Calculated properties

According to PET-OMAD-S (machine-learned potential), rhombohedral Ga₃AlIr₄Ba₈ in R3m has an E_mix (ref. Ba₂IrAl and Ba₂IrGa, both R3m) of -0.528 meV/atom.